{"compound": "As₂KPRb", "space_group": "Fmmm, #69", "method": "r2SCAN+rVV10", "field gradient Vzz (P) [×10²¹ V/m²]": -7.03, "field gradient's asymmetry (P)": 0.83}
{"compound": "C21H30AuF6Sb", "space_group": "R3", "method": "r2SCAN+rVV10", "field gradient Vzz (Sb) [×10²¹ V/m²]": -0.26, "field gradient's asymmetry (Sb)": 0.00, "quadrupole coupling size (Sb) [MHz]": 3.38, "highest NQR line (Sb) [MHz]": 1.01}
{"compound": "O₈PuRbV₂", "space_group": "C2/m, #12", "method": "r2SCAN+U", "field gradient Vzz (Rb) [×10²¹ V/m²]": -3.38, "field gradient's asymmetry (Rb)": 0.21, "quadrupole coupling size (Rb) [MHz]": 10.9, "highest NQR line (Rb) [MHz]": 5.50, "field gradient Vzz (V) [×10²¹ V/m²]": -2.93, "field gradient's asymmetry (V)": 0.63}
{"compound": "As₂O₆PaRb", "space_group": "R3̄, #148", "method": "DFT (r2SCAN)", "field gradient Vzz (As) [×10²¹ V/m²]": -24.5, "field gradient's asymmetry (As)": 0.00, "quadrupole coupling size (As) [MHz]": 184, "highest NQR line (As) [MHz]": 92.0, "field gradient Vzz (O) [×10²¹ V/m²]": 9.12, "field gradient's asymmetry (O)": 0.14}
{"compound": "FeTaNb2Se10", "space_group": "Pm", "method": "r2SCAN+rVV10", "field gradient Vzz (Fe) [×10²¹ V/m²]": -6.58, "field gradient's asymmetry (Fe)": 0.49, "field gradient Vzz (Ta) [×10²¹ V/m²]": -11.2, "field gradient's asymmetry (Ta)": 0.40, "quadrupole coupling size (Ta) [MHz]": 858, "highest NQR line (Ta) [MHz]": 181}
{"compound": "NdRhSn", "space_group": "P6̄2m, #189", "method": "DFT (r2SCAN)", "field gradient Vzz (Sn) [×10²¹ V/m²]": -8.16, "field gradient's asymmetry (Sn)": 0.84}
{"compound": "YCoGe", "space_group": "P4/nmm", "method": "DFT (r2SCAN)", "field gradient Vzz (Y) [×10²¹ V/m²]": 0.89, "field gradient's asymmetry (Y)": 0.09, "field gradient Vzz (Co) [×10²¹ V/m²]": -2.88, "field gradient's asymmetry (Co)": 0.29, "quadrupole coupling size (Co) [MHz]": 29.2, "highest NQR line (Co) [MHz]": 6.21}
{"compound": "Ac₂GaPt₃Si₄", "space_group": "P4̄m2, #115", "method": "DFT (r2SCAN)", "field gradient Vzz (Ac) [×10²¹ V/m²]": -11.0, "field gradient's asymmetry (Ac)": 0.62, "field gradient Vzz (Ga) [×10²¹ V/m²]": -8.71, "field gradient's asymmetry (Ga)": 0.00, "quadrupole coupling size (Ga) [MHz]": 36.0, "highest NQR line (Ga) [MHz]": 18.0}